DFT results

With HISS+SOC, we obtain for the cesium rubidium telluride Cs₃Rb₅Te₄ (space group Pm) a volume of 49.6 Å³/atom.
Calculations on intermetallic RuCu (space group P4mm) with DFT-PBEsol yield a volume of 12.5 Å³/atom.
Calculations on the rhenium gallium carbide Re₂GaC (space group P6₃/mmc) with MS1 yield a volume of 12.3 Å³/atom.
Calculations on Al₃CuGaInSe₈ (space group R3m) with DFT (LDA) yield a volume of 21.2 Å³/atom.